First-principles data

[DFT (r2SCAN)] GeSi5C6 (space group Pmm2), lattice fixed to that of SnSi5C6: computed electronic band gap = 1.68 eV
[hybrid DFT (HSE06)] SrMg2Y (space group Fm-3m): computed electronic band gap = 0.00 eV